Simulation summary

With r2SCAN, we obtain for Ta2Ni7 (space group C2/m) an average Bader charge of Ta of 1.38 e and an average Bader charge of Ni of -0.40 e.